Relaxed structures from a DFT study of the aqueous cleavage of the Sn-O bond of Sn(OH)3-OGa(OH)2(H2O) (a cluster model of an oxide of In, Ga, Zn or Sn, such as IGZO or ITO) by acid hydrolysis with H3O⁺; 3 further explicit waters, hydrolysis

They can include metastable forms and fragments. Learned potentials proposed many of the starting structures.

The reactants' complex (1 Ga, 16 H, 11 O and 1 Sn atoms, charge +1, singlet), relaxed in B3LYP-D4 in a continuum of water:
29
pbc="F F F"
O -0.357 -3.702 -0.521
Ga -0.258 -1.885 -0.756
O 1.813 -1.882 -1.077
O -0.497 -0.844 -2.295
O 0.06 -0.646 0.703
Sn 0.739 1.372 0.555
O 2.399 0.517 -0.244
O 1.341 3.294 0.545
O 1.68 1.018 2.555
O -3.11 0.607 0.331
O -0.996 1.808 1.499
O -2.279 -1.768 -0.39
O -0.156 1.499 -1.423
H 0.501 -4.135 -0.629
H 2.293 -2.531 -0.537
H -1 1.983 -1.439
H 0.194 -1.014 -2.954
H 2.864 1.119 -0.847
H 2.234 3.386 0.176
H 1.056 0.906 3.295
H -3.376 1.133 -0.439
H -2.594 -2.391 0.285
H -2.355 1.106 0.745
H -0.329 0.563 -1.855
H -1.075 2.759 1.675
H -2.61 -0.852 -0.116
H 2.292 0.261 2.597
H 2.167 -0.974 -0.808
H -0.642 -0.708 1.37
